Simulation summary

Formula; System; Method; Remark; ¹¹⁵In isotropic hyperfine coupling constant [MHz]; ¹¹⁵In A-tensor principal value (smallest by absolute value) [MHz]; Intermediate-magnitude principal value of the ¹¹⁵In hyperfine tensor [MHz]; Principal value of A(¹¹⁵In) with the largest magnitude [MHz]
amorphous In-Ga-Zn oxide (In:Ga:Zn = 2:3:1); "In atom (neighbours O at 2.07, 2.09, 2.09, 2.16 and 2.32 Å; nearest metal Ga at 3.11 Å; 2.13 Å from the defect) at an O vacancy (charge +1; the missing O was bonded to 1 In and 2 Ga; nearest metals Ga at 1.7 Å, In at 2.1 Å, Ga at 2.6 Å, Ga at 2.6 Å and Ga at 3.4 Å)"; r²SCAN; "not checked against measurements; a learned potential made the glass; this method's Ga and In couplings were 30 to 70% too small in two measured radicals; the isotropic part lacks core polarization; this form is never the stable one in HSE06"; 334; 313; 314; 376
In-Ga-O in the amorphous phase (In:Ga at. ratio 1:1); "In atom (neighbours O at 2.07, 2.12, 2.15, 2.20 and 2.34 Å; nearest metal Ga at 2.93 Å; 2.23 Å from the defect) at an O vacancy (charge +1; the missing O was bonded to 3 In and 1 Ga; nearest metals In at 2.1 Å, In at 2.2 Å, In at 2.5 Å, Ga at 3.2 Å and Ga at 3.2 Å)"; LAK on r2SCAN geometries; "not checked against measurements; a learned potential made the glass; the isotropic part lacks core polarization; this form is never the stable one in HSE06"; 737; 706; 710; 796
a-InGaZnO (In:Ga:Zn = 10:1:1); "In atom (neighbours O at 2.10, 2.11, 2.13, 2.15 and 2.22 Å; nearest metal In at 3.18 Å; 2.35 Å from the defect) at an O vacancy (charge +1; the missing O was bonded to 4 In; nearest metals In at 2.2 Å, In at 2.2 Å, In at 2.3 Å, In at 2.3 Å and In at 3.4 Å)"; LAK on r2SCAN geometries; "not checked against measurements; a learned potential made the glass; it may ionize in a larger cell; the isotropic part lacks core polarization; this form is never the stable one in HSE06"; 191; 180; 181; 211
a-InGaZnO (In:Ga:Zn = 1:2:1); "In atom (neighbours O at 2.10, 2.13, 2.13, 2.20, 2.26 and 2.34 Å; nearest metal Zn at 3.07 Å; 4.94 Å from the defect) at an O vacancy (charge +1; the missing O was bonded to 1 In and 2 Zn; nearest metals Zn at 1.8 Å, In at 1.8 Å, Zn at 1.9 Å, Ga at 3.5 Å and Ga at 3.7 Å)"; HSE06 on r2SCAN geometries; "not checked against measurements; a learned potential made the glass; this method's Ga and In couplings were 30 to 70% too small in two measured radicals; the isotropic part lacks core polarization; this form is never the stable one in HSE06"; 51.1; 49.8; 49.9; 53.6
InGaZnO₄ quenched into the amorphous state at 270 K ps⁻¹; "In atom (neighbours O at 2.16, 2.23, 2.25, 2.32 and 2.34 Å; nearest metal Ga at 2.97 Å; 2.08 Å from the defect) with the most spin in its sphere at an O vacancy (charge +1; the missing O was bonded to 3 In and 1 Ga; nearest metals In at 2.1 Å, In at 2.3 Å, Ga at 2.7 Å, In at 2.8 Å and In at 3.6 Å)"; HSE06 on r2SCAN geometries; "not checked against measurements; a learned potential made the glass; it may ionize in a larger cell; this method's Ga and In couplings were 30 to 70% too small in two measured radicals; the isotropic part lacks core polarization; this form is never the stable one in HSE06"; 5603; 5523; 5525; 5760
amorphous In-Ga oxide (In:Ga = 1:5); "In atom (neighbours O at 2.05, 2.14, 2.14, 2.15, 2.44 and 2.54 Å; nearest metal Ga at 2.94 Å; 4.66 Å from the defect) at an O vacancy (charge +1; the missing O was bonded to 3 Ga; nearest metals Ga at 1.8 Å, Ga at 2.2 Å, Ga at 2.2 Å, Ga at 2.7 Å and Ga at 3.4 Å)"; LAK on r2SCAN geometries; "not checked against measurements; a learned potential made the glass; the isotropic part lacks core polarization; this form is never the stable one in HSE06"; 115; 110; 111; 124
a-InGaZnO (In:Ga:Zn = 3:1:2); "In atom (neighbours O at 2.09, 2.10, 2.13, 2.14 and 2.16 Å; nearest metal Zn at 3.28 Å; 5.2 Å from the defect) at an O vacancy (charge +1; the missing O was bonded to 1 In, 1 Ga and 2 Zn; nearest metals Ga at 2.0 Å, Zn at 2.1 Å, Zn at 2.3 Å, In at 2.6 Å and Ga at 3.3 Å)"; LAK on r2SCAN geometries; "not checked against measurements; a learned potential made the glass; the isotropic part lacks core polarization; this form is never the stable one in HSE06"; 46.5; 45.0; 45.4; 49.0
a-InGaZnO (In:Ga:Zn = 1:1:2); "In atom (neighbours O at 2.04, 2.06, 2.09, 2.21 and 2.42 Å; nearest metal Zn at 3.10 Å; 2.66 Å from the defect) at interstitial H (charge 0; as H on metal; nearest metals Zn at 1.7 Å, Zn at 2.3 Å, In at 2.7 Å, Ga at 2.7 Å and Zn at 3.0 Å)"; LAK on r2SCAN geometries; "a learned potential made the glass; the isotropic part lacks core polarization; this form is never the stable one in HSE06"; -82.6; -80.7; -82.9; -84.1